Simulation summary

* Fe2SSe (space group P4mm), sheet, 3 layers: DFT (PBEsol) (remark: doubtful) work function 4.8 eV
* PtAu5 (space group C2/m): LDA (VWN) density of states within about 0.2 eV of the Fermi level 0.350 states/eV per atom
* shandite Ni3Sn2S2, selenium dopant on a sulfur site, 1 in 8: DFT (LDA) (remark: doubtful) density of states within about 0.4 eV of the Fermi level 0.496 states/eV per atom
* tetragonal platinum(II) sulfide, (101)-oriented surface, 12.2 Å film: DFT (PBE) mean distance to the nearest neighbour 2.297 Å, distance between the film's outermost nuclei 10.51 Å, shortest distance between two atoms 2.246 Å
* InGa3Te2Se2 (space group P3m1): PBE+D3(BJ) lattice constant a 4.006 Å, lattice constant c 16.29 Å
* LaY2AlO6 (space group R3), nitrogen dopant on an oxygen site (next to 1 Al, 1 La and 2 Y), 8.33% N: PBE0@PBE computed gap between filled and empty levels 2.992 eV, net spin moment of the cell 1 μB, largest spin moment on one atom 0.254 μB
* K4OI2 (space group I4/mmm), (100)-oriented surface, 13.4 Å film: PBE+D3(BJ) electron affinity 1.3 eV
* W3Mo4 (space group C2/m), (110)-oriented surface, 4.3 Å film: optB88-vdW density of states within about 0.2 eV of the Fermi level 1.095 states/eV per atom
* Na6AuCuO4 (space group Cmmm): DFT (r2SCAN) (remark: doubtful) hole mass (harmonic mean over directions) 6.757 m_e
* LaNi2Ge2 (space group I4/mmm): DFT (LDA) (remark: doubtful: it includes the strain energy of another functional's geometry) energy of formation -0.7 eV per atom
* KSc3VP4 (space group P-43m), neutral missing potassium atom, 36-atom cell, from the pure elements: DFT (LDA) defect formation energy 2.0 eV
* Mg3WO6 (space group P2_1/c): DFT (PBEsol) energy of formation -2.6 eV per atom